HSE06 ΔSCF on r2SCAN+rVV10 geometries predicts that an N atom (in C9H24N3Zr; bonded to 2 C and Zr; N-C 1.45 to 1.47 Å, N-Zr 2.12 Å) of reacted Zr(NEtMe)4 (split into C9H24N3Zr (on O and Si) and C3H8N (on Si)) on dried a-SiO2 slab with a free OH coverage of 1.4 nm⁻² and strained Si exposed at the surface (adsorption density 0.69 nm⁻²) (remark: not checked against measurements; one small patch, and a learned potential made the glass; the surface is metastable, as it has a lower form; other products may be lower) has a ΔEB(N 1s) relative to N bound to 2 C and Zr in TEMAZr vapor of -0.31 eV.